Computed values

crystal & space group & functional & calculated largest energy gap near the Fermi level [eV] & calculated energy of the lowest unoccupied state relative to the highest occupied state [eV] \\
\hline
disilver trioxide & Fdd2 & DD-PBE0+SOC & 1.174 & 1.174 \\
Mg2ZnAs2 & P3m1 & mBJ & 1.196 & 1.196 \\